Simulation summary

LuNaSSe (I41md), neutral S-on-Se antisite, 32-atom cell, from the pure elements / r²SCAN / formation energy -0.4 eV
CrNb3S6 (P6322), neutral Cr-on-Nb antisite (site 2 of 2), 40-atom cell, from the pure elements / SevenNet-0 (machine-learned potential) / formation energy 2.1 eV
(11-20)-oriented hexagonal B1 Be1 Ti1 surface (#187), 4.9 Å thick layer / GGA-PBE / surface energy 3.4 J/m²
BaYbPBr (R3m), (11-20) surface, 4.4 Å film / HSEsol (remark: 4f levels left out) / calculated smallest direct gap 1.897 eV